Computed values

Crystal, System, Theory, Remark, Result
CH3CH2OH* → CH2CH2OH* + H* on Rh(111) precovered with 3.0 PF3/nm², 1.01 nm² cell, harmonic transition-state theory on r2SCAN+rVV10//rev-vdW-DF2, the same calculation in rev-vdW-DF2 missed its lab check on clean surfaces' barriers; any barrier to entering the layer is left out; the slab's lower magnetic state isn't used, "log10 of the reactive uptake coefficient at 300 °C, excluding site blocking by the layer -0.2"
"Mo–Cl bond scission in surface-bound Mo((CH3)3CN)2Cl2, yielding Mo((CH3)3CN)2Cl* and Cl*, on a (110) molybdenum surface with 14.3 coadsorbed Al atoms per nm²", 1.75 nm² cell, harmonic transition-state theory on rev-vdW-DF2, "this method missed its lab check on clean surfaces' barriers; may be too fast, as any rise to the separated fragments isn't counted", log10 of the reactive sticking probability at 300 °C 0.0
reaction Ru(cymene)(tmm)* → Ru(cyclo[C(C(CH3)2)CHCHC(CH3)CHCH])(tmm)* + H* on Ru(0001) precovered with 10.1 H per nm², "1.59 nm² cell, cymene: p-cymene, tmm: trimethylenemethane", harmonic transition-state theory on RPBE//rev-vdW-DF2, "the search may have missed a lower arrangement of the layer; any barrier to entering the layer is left out; may be too fast, as any rise to the separated fragments isn't counted", "log10 of the reactive uptake coefficient at 300 °C, excluding site blocking by the layer -21.6"